Simulation summary

1. isolated S⁰–Os⁰ atom pair, for the lowest-energy unrestricted determinant found: scalar-relativistic LDA (remark: unlike r2SCAN's) number of unpaired electrons (nα − nβ) at r = 1.1 Å 0.00, number of unpaired electrons (nα − nβ) at r = 1.8 Å 0.00